At the HSEsol+SOC level, Sc2Pd2Sn (space group P4/mbm) shows a density of states within about 0.4 eV of the Fermi level of 0.376 states/eV per atom.
At the DFT-HSE06 level, CrB-type niobium monoboride shows a density of states within about 0.4 eV of the Fermi level of 0.200 states/eV per atom.
According to DFT-r2SCAN, vanadium on the Ta site in hexagonal WTaSSe$_3$ (space group P$\bar{6}$m2, no. 187) (1/6 substitution) has a density of states within about 0.4 eV of the Fermi level of 0.236 states/eV per atom, a spin polarisation near the Fermi level of -25.38 %, a net spin moment of the cell of 4.878 μB and a largest spin moment on one atom of 1.578 μB.
At the HISS level, rhombohedral Al$_3$WHf$_2$ (space group R$\bar{3}$m, no. 166) shows a density of states within about 0.4 eV of the Fermi level of 0.412 states/eV per atom, a shear modulus (Hill average) of 114.7 GPa, a Young's modulus (Hill average) of 278.1 GPa, an elastic constant C11 of 296.3 GPa, an elastic constant C12 of 83.76 GPa and an elastic constant C13 of 95.28 GPa.